Calculated properties

crystal	space group	theory	shear modulus of elasticity [GPa]	Young's modulus of elasticity [GPa]	transverse contraction ratio	density ρ [g/cc]	inverse volume compressibility [GPa]	universal elastic anisotropy (AU)
SrCu3O4	P4/mmm	r²SCAN	46.2	120	0.30	5.35	71.5	4.8
Sc4CoIr2Zn	R-3m	r²SCAN	58.5	153	0.31	8.52	131	0.22
Mg5Ti	Pmma	r²SCAN	26.4	66.6	0.26	2.20	46.4	6.6
Ta4SiB	P4/mcc	r²SCAN	161	396	0.23	14.3	242	0.07
La2Cu2In	P4/mbm	r²SCAN	21.7	58.2	0.34	7.11	61.5	0.79
Mg2TiIn4	I4/mmm	r²SCAN	35.8	89.9	0.26	5.80	61.5	1.4
TiMnIr2	P4/mmm	r²SCAN	110	286	0.30	14.1	233	0.88
kukharenkoite-(La) (Ba2La(CO3)3F)	-	r²SCAN	32.7	85.1	0.30	4.66	69.7	0.58
FeNi3	Pmmm	r²SCAN	96.0	250	0.30	8.88	208	1.2
S4I2O15	P1	r2SCAN+rVV10	12.4	31.7	0.28	3.48	21.6	1.4
SrCuGe	I4_1md	r²SCAN	35.2	88.2	0.25	5.41	59.3	0.05
Sr2NiPdO5	Cmc2_1	r2SCAN+U	44.9	115	0.28	5.83	83.1	0.77
TlScSe2	R-3m	r2SCAN+rVV10	29.8	74.9	0.25	6.59	50.9	0.69
Y2Ni3ZnSi4	P-4m2	r²SCAN	75.9	192	0.27	5.84	138	0.29
BaPd2SbAs	I4/mmm	r²SCAN	37.5	96.9	0.29	7.88	78.5	0.10
Sr3Pt2P4	C2/m	r²SCAN	48.5	122	0.26	6.65	81.3	0.29